compound; system; method; remark; result
H-Si(110) surface with each top Si atom singly terminated; etch step (*Si)(*SiH)2SiH + HBr(g) → (*Si)(*SiH)2SiBr + H2(g) (HBr replacing H), A_cell = 1.25 nm²; transition-state theory on RPBE//r²SCAN+rVV10; r2SCAN+rVV10 missed its lab check on barriers; "log10 of the rate of crossing the barrier in s⁻¹ (from the gas at 1 Torr, per free site, 25 °C) -20.4; log10 of the rate of crossing the barrier in s⁻¹ (from the gas at 1 Torr, per free site, 250 °C) -10.2; log10 of the rate of crossing the barrier in s⁻¹ (from the gas at 1 Torr, per free site, 600 °C) -4.7"
OH-terminated SiO2(101) (α-cristobalite, single silanols, 4.9 OH nm⁻²); etch step (*O)3SiF + CH3F(g) → (*O)2SiF2 + *OCH3 (CH3F breaking the Si-O back bond), A_cell = 1.63 nm²; transition-state theory on rev-vdW-DF2//r²SCAN+rVV10; r2SCAN+rVV10 missed its lab check on barriers; "log10 of the rate of crossing the barrier in s⁻¹ (from the gas at 1 Torr, per free site, 25 °C) -36.1; log10 of the rate of crossing the barrier in s⁻¹ (from the gas at 1 Torr, per free site, 250 °C) -19.7; log10 of the rate of crossing the barrier in s⁻¹ (from the gas at 1 Torr, per free site, 600 °C) -10.8; log10 of the rate constant of crossing the barrier in s⁻¹ (from the adsorbed state, 25 °C) -32.4; log10 of the rate constant of crossing the barrier in s⁻¹ (from the adsorbed state, 250 °C) -13.5; log10 of the rate constant of crossing the barrier in s⁻¹ (from the adsorbed state, 600 °C) -3.4"
clean Si(001)-(2×1); reaction PH3(g) → PH2* + H* (dissociative adsorption) at the two atoms of one dimer (bare Ge and bare Ge), in-plane supercell area 2.36 nm²; transition-state theory on HSE06-D3(BJ)//r²SCAN+rVV10; r2SCAN+rVV10 missed its lab check on barriers; "log10 of the rate of crossing the barrier in s⁻¹ (from the gas at 1 Torr, per free site, 400 °C) 3.7; log10 of the rate of crossing the barrier in s⁻¹ (from the gas at 1 Torr, per free site, 600 °C) 3.4; log10 of the rate of crossing the barrier in s⁻¹ (from the gas at 1 Torr, per free site, 800 °C) 3.3; log10 of the rate of crossing the barrier in s⁻¹ (from the gas at 1 Torr, per free site, 1000 °C) 3.2"